Computed values

[r²SCAN with HSE06's shift] amorphous Ge34Sb20Se46 (remark: a learned potential made the glass): refractive index at 1550 nm = 3.924